## bare copper(111), reaction HfCp(NMe2)3 → Hf(C5H5)(NMe2)2* + NMe2* (HfCp(NMe2)3 = (cyclopentadienyl)tris(dimethylamido)hafnium) at a full inhibitor layer of ethanol (bound by EtOH → C2H5O* + ½ H2; 4.7 per nm²), less one molecule per cell,, 1.48 nm² supercell
r²SCAN+rVV10 results
remark: an unconfirmed saddle; includes a rearrangement of the surface; the inhibitors move aside, over an unknown barrier
reacting Hf···N separation at the transition state: 3.02 Å
reacting Hf···Cu separation at the transition state: 4.71 Å
reacting N···Cu separation at the transition state: 1.99 Å

## bare ruthenium(0001), reaction Hf(NEtMe)4 → Hf(NEtMe)3* + NEtMe* (Hf(NEtMe)4 = tetrakis(ethylmethylamido)hafnium) at a full inhibitor layer of aniline (bound by aniline → C6H6N* + ½ H2; 1.9 per nm²), 1.57 nm² supercell
r²SCAN+rVV10 results
reacting Hf···N separation at the transition state: 2.84 Å
reacting N···Ru separation at the transition state: 2.29 Å